We ran HSE06 at r²SCAN's lattice on nitrogen on the oxygen site (N(O)) in β-gallium sesquioxide (C2/m) (0 charge state, 3-fold coordinated O site, Cs symmetry) and found that its ⟨d(N–Ga)⟩ over 3 Ga neighbors of the defect N is 1.905 Å.